Calculated properties

Q: What does DD-r2SCAN give for Au in an interstitial position in monoclinic hafnium oxide (P21/c) (spin magnetic moments of 0 and 1 μB in charge states +1 and 0, respectively) (remark: one charge is never the lowest (negative U); the host also self-traps holes; such values missed their lab check)?
A: The emission width at 0 K (hole capture at charge 0) is 0.52 eV.

Q: What does r2SCAN meta-GGA give for B in an interstitial position in silicon-I (spin magnetic moments of 1 and 0 μB in charge states 0 and -1, respectively) (remark: one charge is never the lowest (negative U); such values missed their lab check)?
A: The emission width at 0 K (hole capture at charge -1) is 0.15 eV.

Q: What does DD-r2SCAN give for B in an interstitial position in 4H-silicon carbide (total spin moment of 0 μB in the +1 charge state and 1 μB in the 0 charge state, with a metastable structure in the +1 charge state) (remark: one charge is never the lowest (negative U); such values missed their lab check)?
A: The emission width at 0 K (electron capture at charge +1) is 0.37 eV and the emission width at 0 K (hole capture at charge 0) is 0.46 eV.